* CCHCHCCHCHC adsorbed on the Rh(211) surface: RPBE//rev-vdW-DF2 (remark: the same calculation in rev-vdW-DF2 missed its lab check) formation energy (against CH4(g) and H2(g)) 8.62 eV
* bare Ru(0001) slab, reaction Ru(tmm)(CO)3 → Ru(tmm)(CO)2* + CO* (Ru(tmm)(CO)3 = tricarbonyl(trimethylenemethane)ruthenium) at a full inhibitor layer of 1-hexyne (bound by BuCCH → C6H9* + ½ H2; 6.3 per nm²), less one molecule per cell,, 10 Pa gas pressure, 1.57 nm² cell: transition-state theory on r²SCAN+rVV10 (remark: not checked against measurements; from a constrained structure, not a true saddle; other bonds change too; the top may be a constrained point on the way into the layer; with estimated vibrations) log10 of the prefactor of the reaction from the adsorbed state in s⁻¹ (250 °C) 12.5, log10 of the rate constant of the reaction from the adsorbed state in s⁻¹ (250 °C) -19.1
* wurtzite AlN co-doped with Mg (16.7% of cation sites) and Hf (16.7% of cation sites), fully relaxed, single Al32Mg8Hf8N48 SQS: r²SCAN (remark: not checked against measurements) lattice constant a 3.239 Å, lattice constant c 5.046 Å
* F interstitial in amorphous In-Ga-Zn-O (In:Ga:Zn = 10:1:1), fluoride site in the -1 state, F–cation distances 1.98 Å (Zn), 2.22 Å (In), 2.54 Å (In), E_F at the CB edge, vs. ½F2: HSE06 (remark: a learned potential made the glass; not checked against measurements; one site in one model) formation energy (charge -1) -2.98 eV
* gaseous Mo(OAc)3⁻, quintet, anion of: tris(acetato)molybdenum: r²SCAN-D4//ωB97X-D3(BJ) electronic energy of the triplet relative to the quintet 0.56 eV
* the gas-phase dissociative ionization e⁻ + MgCp(SMe) → Mg(SMe)⁺ + Cp + 2 e⁻: B2GP-PLYP-D3(BJ)//ωB97X-D3(BJ) (remark: not checked against measurements) thermochemical threshold energy at 0 K 10.60 eV
* gas-phase reaction HCl + Si(OCH3)(OSiH3)3 → Si(OH)(OSiH3)3 + CH3Cl, second reactant: a molecular model of a methoxy group; surface modeled: silica: r²SCAN-D4//ωB97X-D3(BJ) (remark: not checked against measurements) reaction enthalpy at 298 K -22.9 kJ/mol
* β-Ga2O3 in C2/m, C on O's site next to N on O's site, charge +1, on the O site with 3 Ga at 1.84 to 1.94 Å, atom: C with 1 N at 1.30 Å and 2 Ga at 1.96 to 2.06 Å, part of the defect: r²SCAN Bader charge of C (ground state) 0.02 e
* gas-phase reaction GeMe3(OtBu) → GeMe3 + OtBu: PBE0-D3(BJ) (remark: not checked against measurements) bond dissociation enthalpy at 298 K 371.3 kJ/mol, reaction entropy at 298 K and 1 bar 186 J/(mol K)
* bare, unpassivated (001) surface of the C54 polymorph of TiSi2, surface Ti atom (bonded to 7 Si, and to F of the adsorbate; 0.1 Å above the adsorbate-free surface's top heavy atom) beside intact adsorbed MoF6, coverage 0.64 × 10¹⁴ cm⁻²: PBEsol ΔSCF on r²SCAN+rVV10 geometries (remark: its lab check passed, but had no case like this; the thin slab distorts; the surface is metastable, as it has a lower form; partly dissociated, with a bond stretched by over 18%; its calibration, in a metal, may not carry over; at best metastable, as a reacted form is lower; a bond of the surface opens) core-level Ti 2p3/2 binding energy (from the Fermi level, calibrated to one measured line) 454.07 eV
* wurtzite GaN with Sc on 16.7% of the cation sites, with the dopants filling whole columns along c, stress-free, Ga40Sc8N48 cell: HSE06 on r²SCAN+rVV10 geometries (remark: this method missed its lab check) theoretical band gap (counting any defect levels) 3.6 eV
* bare Cu(111) slab, H2O adsorbed on a full inhibitor layer of aniline (bound by aniline → C6H6N* + ½ H2; 5.4 per nm²), 1.48 nm² of surface per supercell: r²SCAN+rVV10 (remark: the reference surface relaxed to a lower form) shortest distance from the molecule's O to the surface's Cu 2.04 Å, shortest distance from the molecule's O to the surface's H 2.22 Å, net Bader charge of the adsorbed molecule 0.00 e
* gas-phase dissociation ZnH(NEtMe) → ZnH + NEtMe: PBE0-D3(BJ)//ωB97X-D3(BJ) (remark: not checked against measurements) bond dissociation energy at 0 K 2.83 eV
* H interstitial in amorphous In-Ga-Zn-O (In:Ga:Zn = 1:2:1), 171-atom model no. 6, E_F = E_CBM, chemical potential from ½H2: DD-PBE0 (remark: a learned potential made the glass; not checked against measurements; includes a lasting rearrangement of the glass) formation energy at the most stable site (charge -1, as a hydroxyl beside two trapped electrons) -0.37 eV
* gas-phase reaction PbH2 → PbH + H: a collision-limit estimate on ωB97M-V//PBE0-D3(BJ) (remark: not checked against measurements; spin-orbit coupling is treated only roughly) log10 of an upper bound on the high-pressure rate constant in s⁻¹ (200 °C) -7.4, log10 of an upper bound on the high-pressure rate constant in s⁻¹ (300 °C) -3.4, log10 of an upper bound on the high-pressure rate constant in s⁻¹ (400 °C) -0.5
* H-terminated GaN(0001), reaction Mg(C5H5)2(g) + H* → MgC5H5* + C5H6(g) (exchange with a surface group; the molecule's C atom bonds to the surface group's H atom, and the rest of the molecule stays on the surface) at a surface Ga atom, H on 3 of every 4 surface atoms, 1.05 nm² slab cell: RPBE//r²SCAN+rVV10 (remark: not checked against measurements; other bonds change too) adsorption energy before reaction (negative if bound) 0.44 eV, reaction energy (from the separated reactants to the separated products) 1.62 eV, reaction energy (from the separated reactants to the adsorbed products, before desorption) 1.57 eV, desorption energy of the gaseous product 0.06 eV
* H abstraction from adsorbed AlH2(N(CH3)2), giving AlH(N(CH3)2)* + H*, on W(110): rev-vdW-DF2 (remark: this method missed its lab check) activation barrier from the adsorbed reactant 0.04 eV, energy of the transition state relative to the gas-phase reactant -3.40 eV
* Ru at the symmetric Σ9 (114)[1-10] tilt GB in Mo (bcc), replacing Mo, 1.19 solute atoms per nm²: r²SCAN shortest Ru-Mo distance 2.49 Å, Bader charge of the Ru solute -1.05 e, expansion normal to the boundary, relative to the clean one -0.04 Å
* zinc-blende GeSi, point defect Re_Ge, ordered structure, -1 charge state, electron-phonon scattering neglected: PBEsol (partly with r²SCAN force constants) + T-matrix and Boltzmann transport (remark: the same calculation in r2SCAN missed its lab check on dopants that give free carriers; the real, disordered material conducts heat much less well) lattice thermal conductivity at 300 K (1e17 defects/cm³) 108 W/(m K), lattice thermal conductivity at 300 K (1e18 defects/cm³) 104 W/(m K), lattice thermal conductivity at 300 K (1e19 defects/cm³) 81.9 W/(m K), lattice thermal conductivity at 300 K (1e20 defects/cm³) 43.2 W/(m K), lattice thermal conductivity at 300 K (1e21 defects/cm³) 15.5 W/(m K)
* amorphous AlF3 model, reaction Al* + 3 F* + 3 H2(g) → Al vacancy + AlH3(g) + 3 HF(g) at a top Al atom (originally bonded to 5 F), periodic surface cell, 1.39 nm² in area: HSE06-D3(BJ)//r²SCAN+rVV10 (remark: r2SCAN+rVV10 missed its lab check on which materials etch; one site of one small amorphous model) overall reaction energy per atom removed 8.75 eV
* gas-phase ion-pair formation e⁻ + SiMe2Ph → SiMe2⁺ + Ph⁻ + e⁻: B2GP-PLYP-D3(BJ)//ωB97X-D3(BJ) (remark: not checked against measurements) thermochemical threshold energy at 0 K 9.85 eV
* gas-phase dissociative electron attachment e⁻ + Zn(CH2tBu)Cl → ZnCl⁻ + CH2tBu: B2GP-PLYP-D3(BJ)//ωB97X-D3(BJ) (remark: not checked against measurements) thermochemical threshold energy at 0 K 0.97 eV
* amorphous SiO2 surface bearing 4.1 OH groups per nm², reaction APTES → SiC9H23NO3(H)* (in which the surface's O-H bond parts, with what it took from the surface in brackets; APTES = (3-aminopropyl)triethoxysilane), 10 Pa gas pressure, 1.45 nm² cell: transition-state theory on ωB97M-V//r²SCAN+rVV10 (remark: r2SCAN+rVV10 missed its lab check on sticking probabilities; no saddle was found; one patch of a glass that a learned potential made; the product can fall back, so it assumes a further step that takes 1 s; the slab has a lower form) log10 of the net rate per site in s⁻¹, ignoring competing reactions (150 °C) 3.4, log10 of the net rate per site in s⁻¹, ignoring competing reactions (250 °C) -0.6, log10 of the net rate per site in s⁻¹, ignoring competing reactions (350 °C) -3.4, log10 of the net rate per site in s⁻¹, ignoring competing reactions (450 °C) -5.4
* individual tungsten atom adsorbed on TiN(111) with a full oxygen adlayer continuing the nitrogen sublattice: transition-state theory on rev-vdW-DF2 with r²SCAN+rVV10's prefactor (remark: the same calculation in r2SCAN+rVV10 missed its lab check on barriers; an idealized termination) rate per path of hopping in the easiest direction (25 °C) 4.4e-12 s⁻¹, rate per path of hopping in the easiest direction (100 °C) 3e-07 s⁻¹, rate per path of hopping in the easiest direction (250 °C) 0.097 s⁻¹, rate per path of hopping in the easiest direction (400 °C) 110 s⁻¹